* Cl-covered Si(100)-p(2×1) with all dimers doubly occupied (one Cl per dimer Si), Cl atom (bonded to Si of the surface) of reacted ClF3 (split into Cl (on Si) and 3 × F (on Si)), at a coverage of 0.85/nm²: r2SCAN ΔSCF on r2SCAN+rVV10 geometries (remark: other products may be lower) Cl 2p3/2 binding energy (referenced to the vacuum level of the adsorbate-free surface, calibrated to one measured line) 204.23 eV
* Cu(111) (clean) vs. a-SiO2 (4.1 OH nm⁻²), initial uptake of trichloro(cyclopentadienyl)hafnium after the inhibitor bis(dimethylamino)dimethylsilane (100 Pa; a full layer wherever it stays), precursor partial pressure 10 Pa: transition-state theory on rev-vdW-DF2//r2SCAN+rVV10 (no better than guessing on published processes) (remark: this method missed its lab check on sticking probabilities; first steps on ideal surfaces, not a film's selectivity; one patch of a glass that a learned potential made; the limits are for a further step that takes 1 s or no time; the slab has a lower form; this approach missed its lab check on selectivity; uptake on SiO2 may be too high) lower bound on log10 of the ratio of uptake rates, Cu(111) to SiO2, at 150 °C 2.6, lower bound on log10 of the ratio of uptake rates, Cu(111) to SiO2, at 250 °C 0.0, upper limit of log10 of the uptake rate on Cu(111) over that on SiO2 at 150 °C 12.2, upper limit of log10 of the uptake rate on Cu(111) over that on SiO2 at 250 °C 10.6
* β-Si3N4(0001) with a NH2 coverage of 6.0 nm⁻² and a NH coverage of 6.0 nm⁻², etch step (*N)2SiF2 + H(g) → (*N)SiF2• + *NH (H• breaking the Si-N back bond, from the N side; once the site has reacted with 1 HF; the site also has a dative bond to *NH2), cell area 1.50 nm²: r2SCAN+rVV10 (remark: its electronic state is in doubt) difference in zero-point vibrational energy between the product and the separated reactants 0.30 eV
* substitutional N on the O site in amorphous In-Zn-O (In:Zn = 1:3), O site originally coordinated by three Zn at 1.95, 1.99 and 2.04 Å and one In at 2.08 Å: HSE06 (remark: a learned potential made the glass; not checked against measurements, and a related check on crystals missed; a single hole may be bound too weakly; one site in one model; may include the glass's own relaxation) correlation energy U -0.42 eV